Cs2P4O11 in No. 18 by HSEsol -> mean atomic volume 20.7 Å^3/atom
CaLu2O4 in No. 227 by HSEsol -> theoretical energy gap 5.39 eV
Mg2ZnIn2GaAs3Se3 in No. 25 by DFT-r2SCAN -> shear modulus 26 GPa, E-modulus 67 GPa
CdTiN2(110) in No. 33 by DFT-r2SCAN -> specific surface energy 1.53 J/m²
Pd8Pt2Ga in C2/m, (112) surface by DFT-r2SCAN -> vacuum work function 5.19 eV
CsCuZnTe2 in No. 119 by DFT-HSE06 -> magnetization M 0.00 μ_B/atom
Rb2BiTaO6 in No. 225 by DFT-HSE06 -> magnetization M 0.00 μ_B/atom
PaIrSn in No. 216 by DFT-r2SCAN -> mean atomic volume 23.9 Å^3/atom
Mg4HgCd2ZnSb16(100) in No. 1 by r2SCAN+rVV10 -> specific surface energy 0.32 J/m²
CdIn2SnP4 in I-4, temperature: 300 by Boltzmann equation in r2SCAN+rVV10 -> direction-averaged lattice thermal conductivity κL at 300 K from dispersion-corrected r2SCAN 25.2 W/m·K, 300 K lattice thermal conductivity (LTC) in the lowest-κ direction from r2SCAN Boltzmann transport calculations 24.21 W/m·K, max-to-min anisotropy ratio of the phonon thermal conductivity at 300 K from r²SCAN BTE calculations 1.06, mean relative phonon linewidth at 300 K (BTE, r2SCAN) 0.33 %, ratio of coherence conductivity κc to total lattice thermal conductivity κL at 300 K (BTE with the r2SCAN functional) 0.37 %
Ta7Fe17Ga8 in I4mm by DFT-r2SCAN -> formation enthalpy -0.14 eV per atom
Sb8O8BrCl3F4 in P1 by r2SCAN+rVV10 -> ρ 4.92 g/cc, ΔE vs. competing phases 28 meV/atom, atomisation energy per atom 3.85 eV per atom
Ti12Ir3Si in No. 202 by DFT-PBEsol -> bulk modulus K 167 GPa
CsLiGa2S2Cl4 in P31 by DFT-HSE06 -> theoretical energy gap 4.43 eV
BaB2Se6 in No. 64, temperature: 300, bands: hse06, carriers: holes, doping: 19 by AMSET (r2SCAN's bands fitted to HSE06's, with spin-orbit coupling) -> p-type carrier mobility at 300 K computed with AMSET 9 cm2/V·s, hole mobility μh at 300 K along the second-highest-mobility axis (AMSET) 7 cm2/V·s, polar optical phonon (POP) fraction of intrinsic hole scattering at 300 K 99 %, hole POP scattering rate at 300 K (undoped crystal) 274.0 per ps, hole mobility at p = 10¹⁹ cm⁻³ and 300 K (AMSET) 26 cm2/V·s, p-type conductivity at p = 10¹⁹ cm⁻³ and 300 K (AMSET) 42 S/cm
BaZnGe3 in No. 107 by DFT-r2SCAN -> mean atomic volume 22.6 Å^3/atom
silicon disulfide in No. 72 by DFT-HSE06 -> theoretical energy gap 4.26 eV
Sr2CdBi2 in No. 36 by r2SCAN+rVV10 -> mean atomic volume 34.9 Å^3/atom
Pb2ZrO6 in No. 65 by DFT-HSE06 -> theoretical direct gap Eg^dir 1.16 eV, ρ 8.25 g/cc
jadeite (NaAlSi2O6) in C2/c by DFT-r2SCAN -> shear modulus 88 GPa, E-modulus 219 GPa [experiment: shear modulus = 84 GPa (clinopyroxene)]
tungsten(VI) oxide in No. 221 by r2SCAN+U -> magnetization M 0.00 μ_B/atom
NaInPb2(111) in No. 123 by DFT-r2SCAN -> specific surface energy 0.34 J/m²
Bi3TiO7 in No. 20 by DFT-r2SCAN -> mean imaginary relative permittivity ε″ due to interband transitions in the 800–2500 nm range 4.0, average C_abs/V of a small sphere in water (λ = 700–1350 nm) 5.8 μm² per μm³, average C_abs/V of a small sphere in water (λ = 400–700 nm) 3.8 μm² per μm³
NiIn2O4 in No. 91 by r2SCANh -> formation enthalpy -1.71 eV per atom
BaAg2GeS4 in No. 23 by DFT-r2SCAN -> vertical energy gap from the conduction band edge to the next band up 1.65 eV, closest approach in energy of the top valence band to the next lower band around the VBM 1.53 eV, hole effective mass in the lightest direction 0.41 m₀, largest principal effective mass of holes 0.73 m₀, magnitude of the exchange splitting of the valence band edge 0.00 eV, splitting between the top two valence bands at the VBM 1.65 eV
BeAlB in No. 216 by DFT-HSE06 -> mean atomic volume 10.1 Å^3/atom
NaAu4Ga2(10-1) in No. 14 by r2SCAN+rVV10 -> specific surface energy 0.94 J/m²
K2MnF6 in P63mc by DFT-HSE06 -> HSE06 maximum zone-center phonon frequency without the non-analytical term correction 685 cm-1, Raman scattering efficiency of the strongest peak above 50 cm⁻¹ (HSE06) 53.2 10⁻⁹ per cm and steradian, total Raman dS/dΩ (HSE06, non-LO modes with ω > 50 cm⁻¹) 166.7 10⁻⁹ per cm and steradian, area of the most intense Raman band as a percentage of the total spectral area (HSE06) 32 %, wavenumber of the most intense Raman band calculated with HSE06 607 cm-1
lithium metaborate in No. 4 by HSE06, on the structure from r2SCAN, of the electrons alone, at long wavelengths -> birefringence at the HSE06 level 0.140, n (HSE06) 1.558
NiTa2O6 in Pbcn by r2SCAN+U -> theoretical energy gap 3.31 eV
ScAlCO in No. 166 by DFT-HSE06 -> min[E_CB2(k) − E_CB1(k)] for k near the CBM (HSE06, up to 5 eV) 0.70 eV, limited electron density-of-states effective mass (HSE06) 1.53 m₀
Co2OsGe4(103) in No. 88, spin polarization neglected by DFT-r2SCAN -> specific surface energy 1.51 J/m²